First-principles data

Q: What does r²SCAN+SOC give for the (100) surface of SrCuPtGe2 (I-4m2) (8.6 Å film)?
A: The vacuum work function is 3.8 eV.

Q: What does N12 give for Ni substituting for Co in CoSi4 (I4/mmm) (1 in 5)?
A: The N(E) within ~0.4 eV of E_F is 0.286 states/eV per atom.

Task: estimate the DFT-HSE06 result for the (010) surface of BeCd2SeTe2 (Imm2) (6.4 Å film).
Answer: EA 3.7 eV

Task: estimate the DFT-HSE06 result for a (100) slab of C5NbZr5 (C2/m, monoclinic) (slab thickness = 9.8 Å) (remark: doubtful: it includes the strain energy of another functional's geometry).
Answer: E_surf 3.8 J m-2

Q: What does HISS give for an ultrathin sheet of O3Sn2 (C2/m, monoclinic) (1L)?
A: The IP is 6.2 eV.

Q: What does DFT-HSE06 give for the (110) surface of TaWSi4 (P4/mmm) (9.1 Å film)?
A: The theoretical E_g is 0.0 eV.

Task: estimate the DFT-r2SCAN result for a neutral Ga vacancy in BaAg2GaGe (P4/nmm) (30-atom cell).
Answer: N(E) within ~0.4 eV of E_F 0.543 states/eV per atom

Q: What does DFT-r2SCAN give for a sheet of ScSb5Se6Te3 (remark: doubtful)?
A: The EA is 3.8 eV.

Task: estimate the r²SCAN+rVV10 result for Pt_Ir in Ca2InIrN (P4/mmm, tetragonal) (1 of 6 replaced).
Answer: N(E) within ~0.4 eV of E_F 0.437 states/eV per atom

Task: estimate the DFT-HSE06 result for Pb_Sc in cubic F3Sc (1 of 8 replaced).
Answer: cell length a 4.026 Å, doped-site bond distance d_avg, averaged over the 6 nearest neighbours 2.197 Å and relative variation of the volume per atom -0.600 %

Q: What does HISS give for Na_Mg in InMg2N4Sb (Pmn21, orthorhombic) (1 of 16 replaced) (remark: doubtful)?
A: The theoretical largest energy gap near the Fermi level is 2.163 eV.

Q: What does DFT (LDA) give for a (010) slab of FeMnS3 (P21/m, monoclinic) (slab thickness = 8.1 Å) (remark: doubtful)?
A: The total magnetic moment per atom is 0.3 Bohr magnetons per atom.

Task: estimate the HISS result for a (010)-oriented film of Ga4PdPtSc2 (approximately 8 Å thick, indexed in the ordered unit cell, with Sn on the outermost Ga sites).
Answer: theoretical E_g 0.0 eV

Q: What does SevenNet-0 (machine-learned potential) give for a (110) slab of Al2CoFe (Fm-3m, cubic) (slab thickness = 8.0 Å)?
A: The E_surf is 1.9 J m-2.

Task: estimate the DFT-r2SCAN result for Si_Al in AlFeO6Sr2 (P4/mmm, tetragonal) (1 of 4 replaced).
Answer: cell length a 3.782 Å, length of lattice vector c 7.553 Å, doped-site bond distance d_avg, averaged over the 6 nearest neighbours 1.818 Å and relative variation of the volume per atom -1.358 %

Task: estimate the DFT-HSE06 result for Nb_Sr in O3SiSr (Pm-3m, cubic) (1 of 7 replaced).
Answer: theoretical largest energy gap near the Fermi level 3.195 eV, theoretical E_LUMO − E_HOMO 0.729 eV, total magnetization of the cell 3 μB and maximum local spin moment 2.302 μB